DFT results

Q: What does HSE06 hybrid DFT give for the (100) surface of In5N2P2Sb (I-4m2) (5.9 Å film)?
A: The density of states within about 0.2 eV of the Fermi level is 0.103 states/eV per atom.

Q: What does MS-PBEl give for In<sub>3</sub>PdRh<sub>2</sub>Zr<sub>3</sub> (P-62m)?
A: The energy of formation is -0.74 eV per atom.

Q: What does HSE06 hybrid DFT give for Sc<sub>4</sub>CSe<sub>2</sub>S (Cmmm)?
A: The bulk modulus is 102 GPa.

Q: What does r2SCAN meta-GGA give for C substituting for N (C<sub>N</sub>) (site 1 of 3) in V<sub>2</sub>Ta<sub>3</sub>N<sub>5</sub> (P-6m2) (1 out of 20)?
A: The substitution energy is 1.89 eV.

Q: What does HSE06 hybrid DFT give for Rh substituting for Sn (Rh<sub>Sn</sub>) in tin disulfide (SnS<sub>2</sub>) (I4<sub>1</sub>/amd) (1 out of 8)?
A: The calculated widest gap near the Fermi level is 1.421 eV, the calculated gap between filled and empty levels is 0.000 eV, the net spin moment of the cell is 1 μB and the largest spin moment on one atom is 0.131 μB.
In experiments on SnS2 (P-3m1), the band gap is 2.2 eV (n-type).

Q: What does WC give for a neutral Ge-site vacancy (V<sub>Ge</sub>) (site 2 of 2) in SnSi<sub>3</sub>C<sub>2</sub>Ge<sub>2</sub> (P3m1) (32 atoms per supercell, pure elements as reference) (remark: doubtful: it includes the strain energy of another functional's geometry)?
A: The defect formation energy is 0.74 eV.

Task: estimate the r2SCAN meta-GGA result for Sn substituting for Sb (site 3 of 5) in InGaAl3Sb5 (R3m) (1 in 20).
Answer: lattice constant a 4.407 Å, lattice constant c 54.33 Å, mean distance from the doped site to its 4 nearest neighbours 2.656 Å and change in volume per atom 0.026 %

Task: estimate the DFT (PBEsol) result for a slab cut parallel to the (11-20) plane of SnPdSe<sub>2</sub> (slab thickness of about 8 Å, indexed in the ordered cell, Sn atoms nearest the surface replaced with Pb).
Answer: work function 4.29 eV